First-principles data

Q: What does DFT (PBEsol) give for L12 Ni3Ge (space group Pm-3m)?
A: The calculated E$_{gap}$ is 0.00 eV.

Q: What does r2SCAN meta-GGA give for a neutral oxygen vacancy defect in Y$_3$AlO (space group Pm$\bar{3}$m, cubic) (vs. pure elements, 40 atoms/cell)?
A: The formation energy E$_f$ is 6.99 eV.

Q: What does r2SCAN+D4 give for a (11$\bar{2}$0) slab of ordered CdS$_{0.8}$Se$_{0.2}$ (space group R$\bar{3}$m, rhombohedral) (slab thickness = 5.8 Å)?
A: The electronic DOS in a window of about ±0.2 eV centered on the Fermi energy is 0.237 states/eV per atom.

Q: What does SevenNet-0 (machine-learned potential) give for TaAgPt$_3$ (space group Cm, monoclinic)?
A: The bulk modulus K is 210 GPa.